tetragonal (P42/nmc) ZrO2 co-doped with 6.25 at.% La and 3.12 at.% Mo (cation basis), cell and ions relaxed to zero stress, single Zr29La2MoO64 SQS cell by PBEsol (remark: the same calculation in r2SCAN+rVV10 missed its lab check) → energy relative to the polar Pca21 phase -13.6 meV per formula unit
Hf0.5Zr0.5O2 + 6.25 at.% Sr + 12.5 at.% Nb (cation basis), orthorhombic Pbca, antipolar, cell and ions relaxed to zero stress, single Hf13Zr13Nb4Sr2O64 SQS cell by PBEsol (remark: not checked against measurements) → energy relative to the polar Pca21 phase -13.0 meV per formula unit
antipolar orthorhombic (Pbca) Hf0.5Zr0.5O2 with S on 6.25% of the anion sites, cell and ions relaxed to zero stress, single Hf16Zr16O60S4 SQS cell by LDA (remark: not checked against measurements) → energy relative to the polar Pca21 phase -14.7 meV per formula unit
antipolar orthorhombic (Pbca) Hf0.5Zr0.5O2 with Al on 6.25% of the cation sites and F on 3.12% of the anion sites, stress-free, one quasi-random Hf15Zr15Al2O62F2 cell by r²SCAN+rVV10 (remark: not checked against measurements) → energy relative to the polar Pca21 phase -0.9 meV per formula unit
HfO2 + 6.25 at.% Ba + 6.25 at.% Mo (cation basis), orthorhombic Pbca, antipolar, cell and ions relaxed to zero stress, single Hf28Ba2Mo2O64 SQS cell by r2SCAN (remark: not checked against measurements) → energy relative to the polar Pca21 phase -1.7 meV per formula unit
antipolar orthorhombic HfO2 (Pbca) with 3.12 cat.% Al, 3.12 cat.% Y and charge-compensating oxygen vacancies (1.56% of O sites), cell and ions relaxed to zero stress, single Hf30AlYO63 SQS cell by r²SCAN+rVV10 (remark: not checked against measurements) → energy relative to the polar Pca21 phase -19.5 meV per formula unit
tetragonal (P42/nmc) Hf0.5Zr0.5O2 co-doped with 9.38 at.% Sc and 9.38 at.% V (cation basis), cell and ions relaxed to zero stress, single Hf13Zr13Sc3V3O64 SQS cell by HSE06 on r²SCAN+rVV10 geometries (remark: the same calculation in r2SCAN+rVV10 missed its lab check) → energy relative to the polar Pca21 phase -23.3 meV per formula unit
tetragonal (P42/nmc) ZrO2 with Al on 3.12% of the cation sites and V on 3.12% of the cation sites, stress-free, one quasi-random Zr30AlVO64 cell by r²SCAN+rVV10 (remark: this method missed its lab check) → energy relative to the polar Pca21 phase -8.5 meV per formula unit